First-principles data

Compound & Space group & System & measured & Functional & Calculated band-gap energy [eV] \\
\hline
GdSI & Pmmn & atomically thin sheet, 1L nanosheet & - & HSEsol & 3.4 \\
CdO (10-10) surface & P6$_{3}$/m & 12.3 Å slab & CdO (Fm-3m): optical gap = 2.3 eV (undoped) & DFT (PBEsol) & 0.6 \\